Computed values

With vdW-DF, we obtain for Si substituting for N in tetragonal AgH4WNS4 (space group I-4, #82) (1 in 4) (remark: doubtful: it includes the strain energy of another functional's geometry) a ΔE_sub of 2.97 eV. With hybrid DFT (HSE06), we obtain for Sn substituting for Mg in cubic Ba2MgPtO6 (space group Fm-3m, #225) (1 in 4) (remark: doubtful: the cells may be in different spin or electronic states, so their differences needn't come from the stated change) a density of states N(E) averaged over approximately EF ± 0.4 eV of 0.315 states/eV per atom.